First-principles data

We ran DFT-HSE06 on trigonal Ta2Mo2CN [P-3m1, no. 164] and found that its density of states within about 0.4 eV of the Fermi level is 0.430 states/eV per atom.